Simulation summary

aqueous species Ru(NH2OH)(OH)(H2O)4⁺, octahedral, singlet, ligand bound by 1 amine N, protonated at O on N; ligand, in any protonation state: hydroxylamine; B3LYP-D4/C-PCM with no outer waters; bond distance between the ruthenium centre and the ligand's amine N atom: 2.068 Å; Ru–O distance to the hydroxido ligand: 2.094 Å; shortest Ru–OH2 bond length: 2.145 Å; longest Ru–O(aqua) distance: 2.197 Å